{"compound": "Li₂PbGeCl₆", "space_group": "R3, rhombohedral", "system": "neutral Ge_{Cl} defect (site 2 of 2), 40-atom supercell", "method": "r²SCAN+rVV10", "net spin magnetisation per cell [μ_B]": 1, "highest spin magnetic moment among all atomic sites [μ_B]": 0.288}